tetragonal GaRu4Sc5 (P4/mmm) | DFT (r2SCAN) | DOS within ~0.4 eV of E_F 0.650 states/eV per atom